Simulation summary

Within r²SCAN+rVV10, MgZnSnSe₄ (I4̄) is found to have an energy separation between the two highest valence bands of 0.00 eV.
Within r2SCAN meta-GGA, CeRuIn₂ (Cmcm) is found to have an orbital-resolved DOS at E_F for Ce 5d (eV⁻¹ per Ce atom) of 0.36, an orbital-resolved DOS at E_F for Ce 4f (eV⁻¹ per Ce atom) of 1.09, an orbital-resolved DOS at E_F for Ru 4d (eV⁻¹ per Ru atom) of 0.18, an orbital-resolved DOS at E_F for In 5s (eV⁻¹ per In atom) of 0.048 and an orbital-resolved DOS at E_F for In 5p (eV⁻¹ per In atom) of 0.17.
Y₈SiTe₄Se₃ (R3̄m) was studied in r²SCAN+rVV10, where its C11 equals 126 GPa, its C12 equals 36.9 GPa, its C13 equals 52.8 GPa, its C33 equals 114 GPa, its C44 equals 59.0 GPa and its C14 equals -23.5 GPa.
MgPd₃As (C2/m) was studied in r2SCAN meta-GGA, where its 400–700 nm absorption cross section per volume of a sphere in water in the small-particle limit equals 19 μm²/μm³ and its 700–1350 nm absorption cross section per volume of a sphere in water in the small-particle limit equals 4.6 μm²/μm³.
Within r2SCAN meta-GGA, Ba₂Cu₃As₄ (Ibam) is found to have a C11 of 111 GPa, a C12 of 39.4 GPa, a C13 of 36.8 GPa, a C22 of 107 GPa, a C23 of 43.0 GPa and a C33 of 96.3 GPa.
Within r2SCAN meta-GGA, La₃Ni₄Sb₄ (Immm) is found to have a plasma frequency ω_p of 2.26 eV, an RMS Fermi velocity of 3.20 ×10⁵ m/s, a figure of merit ρ_0λ of 33.0 ×10⁻¹⁶ Ω m², a ħω_p,min of 1.26 eV, a maximum plasma frequency of 2.65 eV and a best-axis ρλ of 24.6 ×10⁻¹⁶ Ω m².
Within r2SCAN meta-GGA, MgNi₄P₃ (P4/mmm) is found to have a bulk modulus B_0 of 163 GPa.
As measured, Ag4TeS (cervelleite, P21/c) has a density of 8.53 g/cm³ (X-ray density). Within r2SCAN meta-GGA, Ag₄TeS (Imma) is found to have a density of 7.37 g/cm^3.
Within r2SCAN meta-GGA, ZrIr₂Zn (P4/mmm) is found to have a density of states at the Fermi level of 0.40 per eV per atom.
Sc6Ir5 (Immm) was studied in r2SCAN meta-GGA, where its C11 equals 240 GPa, its C12 equals 99.0 GPa, its C13 equals 108 GPa, its C22 equals 272 GPa, its C23 equals 89.7 GPa and its C33 equals 236 GPa.
Within r²SCAN+U, LiMnPaO₅ (C2/c) is found to have a CBM effective mass of 2.90 m_0.
Within r2SCAN meta-GGA, La₈IrPt₅ (I4̄) is found to have a volume per atom of 27.2 Å^3/atom.
Th(SeO₃)(SeO₄) (P2₁/c) was studied in HSE06 hybrid DFT, where its calculated E_gap equals 5.97 eV.
Li₃CuTe₂ (Ibam) was studied in r²SCAN shifted to the HSE06 gap, where its n(0) equals 2.55, its clamped-ion dielectric permittivity ε(∞) equals 6.48, its RI at 589 nm equals 2.77, its static electronic birefringence equals 0.048, its birefringence (λ = 589 nm) equals 0.067 and its Abbe's number equals 8.4.
Na₂GeO₂(OH)₂·5H₂O (P2₁) was studied in HSE06 hybrid DFT, where its calculated E_g (direct) equals 6.23 eV and its calculated E_gap with SO coupling equals 6.11 eV.
RbHoS₂ (R3̄m) was studied in r²SCAN+rVV10, where its 4p orbital population per Rb atom (occupied states) equals 6.0, its rubidium 4p band centre (filled states only, valence band top at zero) equals -10.18 eV, its 5d orbital population per Ho atom (occupied states) equals 1.8, its 3p orbital population per S atom (occupied states) equals 4.9 and its sulfur 3p band centre (filled states only, valence band top at zero) equals -1.47 eV.
Within r2SCAN meta-GGA, LaCuAgIn (F-43m) is found to have a real part of the dielectric function at 633 nm of -12 and an imaginary part of the dielectric constant at a wavelength of 633 nm of 15.
Within r²SCAN+rVV10, CrHf3Te8 (R-3m) is found to have an occupied Te 5p band center relative to the Fermi level of -2.38 eV.
MgZr₃N (Pm3̄m) was studied in r2SCAN meta-GGA, where its volume per atom equals 18.4 Å^3/atom.
Within r2SCAN meta-GGA, Sc₅Rh₆In (Cmmm) is found to have a mean imaginary dielectric constant ε₂ due to interband transitions at wavelengths of 800 to 2500 nm of 44.
Sc₆Ru₅Ge (Immm) was studied in r2SCAN meta-GGA, where its real part of the dielectric function at 633 nm equals 0.51 and its imaginary part of the dielectric constant at a wavelength of 633 nm equals 14.
Cs2HfF6 (P-3m1) was studied in r2SCAN meta-GGA, where its ΔH_f equals -3.72 eV atom⁻¹.
Y₃AuN (Cmcm) was studied in r2SCAN meta-GGA, where its C44 equals 29.5 GPa, its C55 equals 56.5 GPa and its C66 equals 41.0 GPa.
Within r²SCAN+rVV10, C22H22Cl2CuN2O8S2 (P-1) is found to have a Cu quadrupolar coupling constant C_Q (absolute value) of 56.9 MHz, a max. NQR freq. (Cu) of 28.5 MHz, a principal component of the electric field gradient at the sulfur site of -18.5 ×10²¹ V/m², a η_Q(S) of 0.81, a S quadrupolar coupling constant C_Q (absolute value) of 31.0 MHz and a max. NQR freq. (S) of 17.1 MHz.
YScAu₆ (Pmm2) was studied in r2SCAN meta-GGA, where its real part of the dielectric function at 633 nm equals -5.6 and its imaginary part of the dielectric constant at a wavelength of 633 nm equals 14.
SmNi4Sn2 (I4/mcm) was studied in r2SCAN meta-GGA, where its 5d orbital population per Sm atom (occupied states) equals 2.3, its occupied Sm 5d band center relative to the Fermi level equals -2.54 eV, its 3d orbital population per Ni atom (occupied states) equals 8.9, its occupied Ni 3d band center relative to the Fermi level equals -1.79 eV, its 5s orbital population per Sn atom (occupied states) equals 1.4 and its occupied Sn 5s band center relative to the Fermi level equals -8.34 eV.
Within r2SCAN meta-GGA, NiPd₈Pt₂ (C2/m) is found to have a calculated E_gap with SO coupling of 0.00 eV.
Within r2SCAN meta-GGA, Ni₅Pt₆Zn (Immm) is found to have an orbital-resolved DOS at E_F for Ni 3d (eV⁻¹ per Ni atom) of 1.11, an orbital-resolved DOS at E_F for Pt 5d (eV⁻¹ per Pt atom) of 0.49 and an orbital-resolved DOS at E_F for Zn 3d (eV⁻¹ per Zn atom) of 0.013.
Within HSE06 hybrid DFT, TlYCu₂F₈ (I422) is found to have a calculated E_g (direct) of 3.87 eV and a calculated E_gap with SO coupling of 3.86 eV.
Within r²SCAN+U, chromium(II,III) fluoride (C2/c) is found to have a magnetization M of 0.00 μB/atom.
FeNi₃Ga₂ (P3̄m1) was studied in r2SCAN meta-GGA, where its ΔH_f equals -0.29 eV atom⁻¹.
CaMgRuH6 (F-43m) was studied in r2SCAN meta-GGA, where its energy separation between the two highest valence bands equals 0.00 eV.